Within DFT (PBEsol), a (10-10)-oriented surface of CsMo3S3 (space group #176) (8.0 Å film) is found to have an E_surf of 0.16 J/m².
Within DFT (PBEsol), a (010)-oriented surface of Sr3SSe2 (space group #71) (12.3 Å film) is found to have an E_surf of 0.40 J/m².
Within DFT (r2SCAN), a (001)-oriented surface of NaCl-type neptunium monoarsenide (14.3 Å film) (remark: doubtful: the cell isn't fully relaxed) is found to have an E_surf of 0.46 J/m².
A (110)-oriented surface of Ir2PdGa3 (space group #123) (4.1 Å film) was studied in PET-OMat-S (machine-learned potential), where its E_surf equals 1.34 J/m².